{"compound": "amorphous ternary oxide containing indium and zinc in a mole ratio of 1 to 1", "system": "O atom (bonded to 2 In and 1 Zn; 3.70 Å from the defect) at interstitial H (charge -1; as H on metal; nearest metals Zn at 1.7 Å, Zn at 1.8 Å, In at 2.8 Å, Zn at 2.9 Å and Zn at 3.1 Å)", "method": "HSE06 on r2SCAN geometries", "remark": "such values missed their lab check; a learned potential made the glass; usually not the lowest form at this charge", "electric quadrupole coupling constant C_Q of the O-17 nucleus [MHz]": 4.79}
{"compound": "non-crystalline InGaZnO₄ formed by cooling at 270 kelvin per picosecond", "system": "O atom (bonded to 1 In and 2 Ga; 3.24 Å from the defect) at interstitial H (charge -1; as a hydroxyl; nearest metals Ga at 2.3 Å, Ga at 2.8 Å, In at 3.3 Å, In at 3.3 Å and In at 3.6 Å)", "method": "r2SCAN meta-GGA", "remark": "such values missed their lab check; a learned potential made the glass; metals trap two of the electrons, and in HSE06 such forms are almost never as stable as charge +1", "electric quadrupole coupling constant C_Q of the O-17 nucleus [MHz]": 6.41, "electric-field-gradient (EFG) asymmetry η": 0.31}
{"compound": "amorphous In-Ga-Zn-O (In:Ga:Zn = 1:3:2)", "system": "O atom (bonded to 1 In, 1 Ga and 1 Zn at 1.80 to 2.19 Å), sample 2, generated by quenching, no defect introduced", "method": "r2SCAN meta-GGA", "remark": "such values missed their lab check; a learned potential made the glass", "electric quadrupole coupling constant C_Q of the O-17 nucleus [MHz]": 5.21, "electric-field-gradient (EFG) asymmetry η": 0.63}
{"compound": "amorphous In-Ga-Zn oxide (In:Ga:Zn = 4:2:3)", "system": "O atom (bonded to 2 In and 1 Ga at 1.81 to 2.08 Å), defect-free, quenched sample 1", "method": "HSE06 on r2SCAN geometries", "remark": "such values missed their lab check; a learned potential made the glass", "electric quadrupole coupling constant C_Q of the O-17 nucleus [MHz]": 5.36}